First-principles data

Calculations on YbRe₂ intermetallic in P6₃/mmc with DFT (r2SCAN) yield an elastic constant C11 of 311 GPa, an elastic constant C12 of 166 GPa, an elastic constant C13 of 153 GPa, an elastic constant C33 of 311 GPa and an elastic constant C44 of 45.9 GPa.